formula  symmetry  system  theory  remark  electron effective mass [m_e]
Sr2HfSnO6  P4/mcc  -  DFT-PBEsol  -  0.45
CaSnTi2O6  Pmm2  -  DFT-PBEsol  doubtful  1.05
SnSi4C5  R3m  +1.6% uniaxial strain along [0001]  DFT-PBEsol  -  0.33
SnGeS4  I-4  +2.4% uniaxial strain along [100]  DFT-PBE  -  0.39